First-principles data

Q: What does r2SCAN+U give for the cesium sodium molybdenum fluoride CsNa2MoF6 (space group P2_1/c)?
A: The onset of opposite-spin states below the top of the valence band is 3.14 eV and the energy of the other spin channel's band edge above the conduction band minimum is 0.10 eV.